DFT results

When BaCuO4 [P-1] is calculated with hybrid DFT (HSE06), the calculated VBM–CBM gap is 2.31 eV. When Co2Al3 [I4/mmm] is calculated with AM05+SOC, the calculated VBM–CBM gap is 0.00 eV. We ran BEEF-vdW on RhAl [Cmme] and found that its calculated VBM–CBM gap is 0.00 eV. When InAlSb2 [P-4m2] ((001) biaxial strain, ε = +2%) is calculated with TPSSh, the calculated VBM–CBM gap is 1.05 eV.